Calculated properties

## amorphous SiO2 with 4.1×10¹⁴ OH/cm², reaction O-H* + Ta(NMe2)5 → O-Ta(NMe2)4* + HNMe2 (Ta(NMe2)5 = pentakis(dimethylamido)tantalum) at a full inhibitor layer of bis(dimethylamino)dimethylsilane (bound by SiMe2(NMe2)2 + H* → SiC4H12N* + C2H7N; 2.1 per nm²), lateral cell area: 1.45 nm²
r2SCAN+rVV10 results
remark: an unconfirmed saddle; one patch of a glass that a learned potential made; the slab has a lower form
partial charge of the reacting O atom at the transition state from Bader analysis: -1.58 e
partial charge of the reacting H atom at the transition state from Bader analysis: 0.52 e
partial charge of the reacting Ta atom at the transition state from Bader analysis: 2.61 e
partial charge of the reacting N atom at the transition state from Bader analysis: -1.22 e